First-principles data

clean Cu(111), dimethylbis(methylcyclopentadienyl)hafnium adsorbed on a full inhibitor layer of butanethiol (bound by BuSH → C4H9S* + ½ H2; 6.1 per nm²), less one molecule per cell,, cell footprint 1.48 nm² by rev-vdW-DF2//r2SCAN+rVV10 (remark: not checked against measurements) => molecular adsorption energy (negative if bound) -0.55 eV
disordered RuO2 on Ru(0001) with an OH density of 3.8 nm⁻² (ruthenium native-oxide model), tricarbonyl(trimethylenemethane)ruthenium adsorbed on a full inhibitor layer of pyridine (bound by pyridine → pyridine*; 1.9 per nm²), cell footprint 1.57 nm² by rev-vdW-DF2//r2SCAN+rVV10 (remark: not checked against measurements; its electronic state is in doubt; one patch of a glass that a learned potential made; the reference layer relaxed to a lower form) => molecular adsorption energy (negative if bound) -0.91 eV
amorphous HfO2 with 6.7×10¹⁴ OH/cm², ZrCl4 adsorbed on a full inhibitor layer of aniline (bound by aniline + OH* → C6H6N* + H2O; 4.2 per nm²), cell footprint 1.19 nm² by ωB97M-V//r2SCAN+rVV10 (remark: not checked against measurements; one patch of a glass that a learned potential made) => molecular adsorption energy (negative if bound) -0.72 eV
clean TiN(100) surface, bis(ethylcyclopentadienyl)ruthenium adsorbed on a full inhibitor layer of 2,2,6,6-tetramethyl-3,5-heptanedione (enol) (bound by Hthd → C11H19O2* + ½ H2; 1.7 per nm²), cell footprint 1.78 nm² by rev-vdW-DF2//r2SCAN+rVV10 (remark: not checked against measurements; its electronic state is in doubt) => molecular adsorption energy (negative if bound) -0.62 eV
hydroxylated rutile SnO2(110), with 4.7 terminal OH and 4.7 bridging OH per nm², tetrakis(dimethylamido)hafnium adsorbed on a full inhibitor layer of (dimethylamino)trimethylsilane (bound by SiMe3(NMe2) + H* → SiC3H9* + C2H7N; 2.3 per nm²), 1.29 nm² cell by rev-vdW-DF2//r2SCAN+rVV10 (remark: not checked against measurements; sensitive to the slab's thickness) => molecular adsorption energy (negative if bound) -0.56 eV
amorphous SiO2 with 4.1 OH per nm², trihydrido(trimethylamine)aluminium adsorbed on a full inhibitor layer of (dimethylamino)trimethylsilane (bound by SiMe3(NMe2) + H* → SiC3H9* + C2H7N; 2.8 per nm²), 1.45 nm² cell by HSE06-D3(BJ)//r2SCAN+rVV10 (remark: not checked against measurements; one patch of a glass that a learned potential made; the slab has a lower form) => molecular adsorption energy (negative if bound) -0.48 eV
amorphous Al2O3 with 7.2×10¹⁴ OH/cm², diethylzinc adsorbed on a full inhibitor layer of (dimethylamino)trimethylsilane (bound by SiMe3(NMe2) + H* → SiC3H9* + C2H7N; 2.7 per nm²), cell footprint 1.11 nm² by HSE06-D3(BJ)//r2SCAN+rVV10 (remark: not checked against measurements; one patch of a glass that a learned potential made; the slab has a lower form) => molecular adsorption energy (negative if bound) -0.79 eV
bare Ir(111), MoO2Cl2 adsorbed on a full inhibitor layer of aniline (bound by aniline → aniline*; 1.3 per nm²), less one molecule per cell,, 1.59 nm² cell by r2SCAN+rVV10 (remark: not checked against measurements; a better pose may have been missed) => molecular adsorption energy (negative if bound) -2.65 eV
clean NiAl(110) surface, MoO2Cl2 adsorbed on a full inhibitor layer of aniline (bound by aniline → C6H6N* + ½ H2; 4.3 per nm²), less one molecule per cell,, cell footprint 0.92 nm² by r2SCAN+rVV10 (remark: not checked against measurements) => molecular adsorption energy (negative if bound) -2.36 eV
clean Ru(0001), (cyclopentadienyl)tris(dimethylamido)hafnium adsorbed on a full inhibitor layer of octylphosphonic acid (bound by OctPO3H2 → PC8H18O3* + ½ H2; 5.7 per nm²), less one molecule per cell,, cell footprint 1.57 nm² by optB88-vdW//r2SCAN+rVV10 (remark: not checked against measurements; the reference layer relaxed to a lower form) => molecular adsorption energy (negative if bound) -1.01 eV
amorphous Si3N4 surface with 4.3 NH2 nm⁻² and 4.3 NH nm⁻², bis(ethylcyclopentadienyl)ruthenium adsorbed on a full inhibitor layer of octylphosphonic acid (bound by OctPO3H2 + NH2* → PC8H18O3* + NH3; 4.3 per nm²), cell footprint 1.16 nm² by rev-vdW-DF2//r2SCAN+rVV10 (remark: not checked against measurements; one patch of a glass that a learned potential made; the slab has a lower form) => molecular adsorption energy (negative if bound) -0.53 eV
2×1-reconstructed Si(100) with both atoms of each dimer terminated by one H apiece, bis(acetylacetonato)dioxomolybdenum adsorbed, cell footprint 2.36 nm² by ωB97M-V//r2SCAN+rVV10 (remark: not checked against measurements) => molecular adsorption energy (negative if bound) -0.94 eV
Mo(110) with a (2×1) array of threefold-coordinated O adatoms at a coverage of 0.5 ML, tetrakis(dimethylamido)hafnium adsorbed on a full inhibitor layer of aniline (bound by aniline → C6H6N* + ½ H2; 3.9 per nm²), less one molecule per cell,, cell footprint 1.82 nm² by optB88-vdW//r2SCAN+rVV10 (remark: not checked against measurements) => molecular adsorption energy (negative if bound) -1.12 eV
clean W(110), WF6 adsorbed, cell footprint 1.13 nm² by optB88-vdW//r2SCAN+rVV10 (remark: not checked against measurements; a lower, reacted state exists) => molecular adsorption energy (negative if bound) -1.75 eV
wurtzite-type CoO(0001) surface with a bridging OH coverage of 5.7 nm⁻² (model of the native oxide of Co), MoO2Cl2 adsorbed on a full inhibitor layer of 3-hexyne (bound by hexyne + H* → C6H11*; 2.8 per nm²), cell footprint 1.40 nm² by HSE06-D3(BJ)//r2SCAN+rVV10 (remark: not checked against measurements) => molecular adsorption energy (negative if bound) -0.40 eV
amorphous InGaZnO4 with 6.9×10¹⁴ OH/cm², tetrakis(ethylmethylamido)hafnium adsorbed, cell footprint 2.33 nm² by HSE06-D3(BJ)//r2SCAN+rVV10 (remark: not checked against measurements; includes a rearrangement of the surface; one patch of a glass that a learned potential made; the adsorbed molecule has a nearly broken bond; the slab has a lower form) => molecular adsorption energy (negative if bound) -2.55 eV